DFT results

formula, symmetry, method, remark, result
LuNaO₂, I4₁/amd, HSE, -, calculated energy gap 5.7 eV
H in Ir–10000 ppm Ru at 400 °C and +0.75 GPa, -, VASP (PBEsol), positive pressure is hydrostatic tension, migration energy 0.507 eV; trap binding energy E_b 0.0708 eV; log10 of the apparent solubility (Sieverts' constant) in mol/m³/Pa^0.5 -6.15; log₁₀ of the permeability Φ in mol/(m·s·Pa^0.5) -16.49